Calculations on Fe7Ga (No. 139) with r2SCAN+rVV10 yield a width of the hyperbolic range of photon energy of 0.00 eV, a chroma C* of 1, a lightness L* of 77, a redness a* of 1, a yellowness b* of 1 and a least plasma energy over polarisations of 4.43 eV.

Calculations on La2Y2O (No. 123) with r2SCAN+rVV10 yield a width of the hyperbolic range of photon energy of 0.00 eV, a chroma C* of 4, a lightness L* of 83, a redness a* of -2, a yellowness b* of 4 and a least plasma energy over polarisations of 3.80 eV.

With r²SCAN, we obtain for FeGa2Al6 (No. 189) a width of the hyperbolic range of photon energy of 0.00 eV, a chroma C* of 3, a lightness L* of 86, a redness a* of 0.00, a yellowness b* of -3 and a least plasma energy over polarisations of 2.80 eV.

Calculations on AcNiZn2 (No. 63) with r²SCAN yield a width of the hyperbolic range of photon energy of 0.00 eV, a chroma C* of 3, a lightness L* of 80, a redness a* of 2, a yellowness b* of -2 and a least plasma energy over polarisations of 3.05 eV.